DFT results

Nb2O3 in C2/c, (110) surface, 8.8 Å film
functional: SevenNet-l3i5 (machine-learned potential)
surface energy σ: 1.40 J/m²

nickel vanadium selenide NiV2Se4 in C2/m, no. 12, (010) slab, slab thickness = 5.0 Å
functional: HSE06 hybrid DFT
remark: doubtful: it includes the strain energy of another functional's geometry
surface energy σ: 0.42 J/m²

BaRhGe3 in I4mm, (100) surface, 4.5 Å film
functional: r2SCAN meta-GGA
surface energy σ: 0.82 J/m²

Ti3NSe in Cmcm, (110) surface, 9.2 Å film
functional: mBEEF
remark: doubtful: it includes the strain energy of another functional's geometry
surface energy σ: 1.51 J/m²

In3SbS6(010) surface in P21/m, no. 11, slab thickness = 5.8 Å
functional: MACE-MPA-0 (machine-learned potential)
surface energy σ: 0.46 J/m²

iridium telluride IrTe5 in C2/m, no. 12, (010) slab, slab thickness = 8.1 Å
functional: MS1
remark: doubtful: it includes the strain energy of another functional's geometry
surface energy σ: 0.61 J/m²

CuPtBiS3 in P212121, (001) surface, 18.7 Å film
functional: PET-OMat-S (machine-learned potential)
surface energy σ: 0.24 J/m²

Zr-Au compound Zr3Au in P4/mmm, no. 123, (110) slab, slab thickness = 4.5 Å
functional: HISS+SOC
remark: doubtful: it includes the strain energy of another functional's geometry
surface energy σ: 1.65 J/m²

Y-Hf-Rh compound Y4HfRh5 in P4/mmm, no. 123, (110) slab, slab thickness = 4.7 Å
functional: MACE-MPA-0 (machine-learned potential)
surface energy σ: 1.08 J/m²

Fe-Ir compound Fe7Ir in I4/mmm, no. 139, (100) slab, slab thickness = 8.0 Å
functional: DFT (PBEsol)
surface energy σ: 2.80 J/m²

Nb-W-Mo compound NbW5Mo4 in P4/mmm, no. 123, (110) slab, slab thickness = 6.7 Å
functional: r2SCAN+SOC
remark: doubtful: it includes the strain energy of another functional's geometry
surface energy σ: 3.32 J/m²

Nb-Ni-Al compound NbNi2Al in P63/mmc, no. 194, (10-10) slab, slab thickness = 10.4 Å
functional: HSE06 hybrid DFT
remark: doubtful: it includes the strain energy of another functional's geometry
surface energy σ: 3.01 J/m²